Computed values

- CH3CH2I* dissociation into CH3CHI* + H* on the Mo(110) surface at an acac coverage of 2.3 nm⁻², 1.75 nm² cell, acac: acetylacetonate: harmonic transition-state theory on optB88-vdW//rev-vdW-DF2 (remark: the same calculation in rev-vdW-DF2 missed its lab check on clean surfaces' barriers; an adsorbed state may be short-lived; the layer has a lower arrangement that the search missed) log10 of the reverse rate constant in s⁻¹ at 300 °C, per site at unit coverages 6.0
- the reaction CHC(O)CC(O)O* + O* → CC(O)CC(O)O* + OH* on Ir(100): harmonic transition-state theory on rev-vdW-DF2 (remark: this method missed its lab check on barriers) log10 of the reverse rate constant in s⁻¹ at 300 °C, per site at unit coverages 9.7
- Al(CH3CH(CH2)CH3)2* + RuF5* → Al(CH3CH(CH2)CH3)2F* + RuF4* on the Al/Ru-terminated RuAl(110) surface: harmonic transition-state theory on r²SCAN+rVV10//rev-vdW-DF2 (remark: the same calculation in rev-vdW-DF2 missed its lab check on barriers; the energy of spin polarization is rev-vdW-DF2's; the slab's lower magnetic state isn't used) log10 of the reverse rate constant in s⁻¹ at 300 °C, per site at unit coverages -3.4
- the reaction ZrHCpCl2* + H* → ZrCpCl2* + H2* on Al-terminated D023-ZrAl3(110): harmonic transition-state theory on r²SCAN+rVV10//rev-vdW-DF2 (remark: the same calculation in rev-vdW-DF2 missed its lab check on barriers) log10 of the reverse rate constant in s⁻¹ at 300 °C, per site at unit coverages 3.9
- reaction cyclo[CH(O)CHCHCHCH]* → (Cp)* + O* on Rh(111) precovered with 9.9 O per nm², in-plane cell area 1.01 nm²: harmonic transition-state theory on RPBE//rev-vdW-DF2 (remark: the layer rearranges into a higher form than its reference, and a lower one may exist; the search may have missed a lower arrangement of the layer) log10 of the reverse rate constant in s⁻¹ at 300 °C, per site at unit coverages 0.8
- reaction C2* → 2 C* on Si-terminated HfSi(210) (axes b < c < a): harmonic transition-state theory on RPBE//rev-vdW-DF2 (remark: the surface itself rearranges; the saddle has no imaginary mode on a rigid slab) log10 of the reverse rate constant in s⁻¹ at 300 °C, per site at unit coverages 7.6
- reaction SiH3CH3* → CH3* + SiH3* on Ni/Si-terminated NiSi(111) precovered with 1.9 (Cp) per nm², in-plane cell area 1.54 nm²: harmonic transition-state theory on rev-vdW-DF2 (remark: this method missed its lab check on clean surfaces' barriers; only an estimate, as no saddle converged) log10 of the reverse rate constant in s⁻¹ at 300 °C, per site at unit coverages -7.4, base-10 logarithm of the reaction probability per incident gas molecule at 300 °C, if not blocked by the layer -9.5
- reaction Ti(N(CH3)2)4* → Ti(N(CH3)2)3* + N(CH3)2* on Si-terminated C54-TiSi2(111) precovered with 8.8 Si per nm², in-plane cell area 1.82 nm²: harmonic transition-state theory on r²SCAN+rVV10//rev-vdW-DF2 (remark: the same calculation in rev-vdW-DF2 missed its lab check on clean surfaces' barriers; the surface itself rearranges; the barrier may be far too high, as the path may not begin at the reactant's lowest pose; the search may have missed a lower arrangement of the layer) log10 of the reverse rate constant in s⁻¹ at 300 °C, per site at unit coverages 0.7